First-principles data

Compound; Symmetry; Functional; Remark; Result
tetragonal K2MoF5; #123; r²SCAN+SOC; not the ground state; "largest local magnetic moment (spin contribution) 2.549 μ_B; maximum absolute m_orb over all atomic sites 0.057 μ_B"
tetragonal Co2GeS4; #121; TM; -; largest local magnetic moment (spin contribution) 2.114 μ_B
cubic Eu2FeH6; #225; PBEsol+SOC; -; "largest local magnetic moment (spin contribution) 6.508 μ_B; maximum absolute m_orb over all atomic sites 0.391 μ_B"
rhombohedral NiWF6; #148; BEEF-vdW; -; largest local magnetic moment (spin contribution) 1.464 μ_B